When KAg₄In₆ [P6̄m2, No. 187] is calculated with r²SCAN, the crystallographic density D_x is 7.319 g/cm3, the mean NN distance is 2.947 Å, the a-axis lattice constant is 8.177 Å, the c-axis length is 4.543 Å and the avg. 1NN shell distance (Ag site) is 2.937 Å. When HfZrTa2O8 [Pm] is calculated with PBEsol, the average DOS within approximately ±0.4 eV of the Fermi level is 0.394 states/eV per atom.